* baddeleyite-type hafnium oxide, In-Sr pair (InHf–SrHf): r²SCAN pair binding energy ((In(Hf)–Sr(Hf))³⁻ from In(Hf)⁻ + Sr(Hf)²⁻, positive if bound) -0.31 eV
* monoclinic zirconia, La-Nb pair (LaZr–NbZr): r²SCAN pair binding energy ((La(Zr)–Nb(Zr))⁰ from La(Zr)⁻ + Nb(Zr)⁺, positive if bound) 0.31 eV, pair binding energy ((La(Zr)–Nb(Zr))⁻ from La(Zr)⁻ + Nb(Zr)⁰, positive if bound) 0.14 eV, pair binding energy ((La(Zr)–Nb(Zr))²⁻ from La(Zr)⁻ + Nb(Zr)⁻, positive if bound) -0.03 eV